Task: estimate the r²SCAN with spin–orbit coupling result for Bi1 O8 Rb3 V2 [P-3m1].
Answer: valence-band spin-splitting energy 0.00 meV, valence-band spin-splitting strength α_v 0.00 eV Å, conduction-electron spin splitting 0.00 meV and k-linear conduction-band spin-splitting coefficient 0.00 eV Å

Task: estimate the r²SCAN with spin–orbit coupling result for Cl6 In1 Rb3 Tl2 [C2/m].
Answer: valence-band spin-splitting energy 0.00 meV, valence-band spin-splitting strength α_v 0.00 eV Å, conduction-electron spin splitting 0.00 meV and k-linear conduction-band spin-splitting coefficient 0.00 eV Å

Q: What does r²SCAN with spin–orbit coupling give for Be1 Cl1 I1 [C2/m]?
A: The valence-band spin-splitting energy is 0.00 meV, the valence-band spin-splitting strength α_v is 0.00 eV Å, the conduction-electron spin splitting is 0.00 meV and the k-linear conduction-band spin-splitting coefficient is 0.00 eV Å.

Task: estimate the r²SCAN with spin–orbit coupling result for Be2 F8 In3 Na1 [P-3m1].
Answer: valence-band spin-splitting energy 0.00 meV, valence-band spin-splitting strength α_v 0.00 eV Å, conduction-electron spin splitting 0.00 meV and k-linear conduction-band spin-splitting coefficient 0.00 eV Å

Q: What does r²SCAN with spin–orbit coupling give for Cl4 Na1 O1 Ta1 [C2]?
A: The valence-band spin-splitting energy is 1 meV and the conduction-electron spin splitting is 0.00 meV.

Task: estimate the r²SCAN with spin–orbit coupling result for O6 Pd1 Se2 [P21/c].
Answer: valence-band spin-splitting energy 0.00 meV, valence-band spin-splitting strength α_v 0.00 eV Å, conduction-electron spin splitting 0.00 meV and k-linear conduction-band spin-splitting coefficient 0.00 eV Å

Task: estimate the r²SCAN with spin–orbit coupling result for Ga1 La1 O1 Se2 [Pca21].
Answer: valence-band spin-splitting energy 0.00 meV, conduction-electron spin splitting 4 meV and k-linear conduction-band spin-splitting coefficient 0.05 eV Å

Task: estimate the r²SCAN with spin–orbit coupling result for rhombohedral double perovskite Ba2BiTaO6.
Answer: valence-band spin-splitting energy 0.00 meV, valence-band spin-splitting strength α_v 0.00 eV Å, conduction-electron spin splitting 0.00 meV and k-linear conduction-band spin-splitting coefficient 0.00 eV Å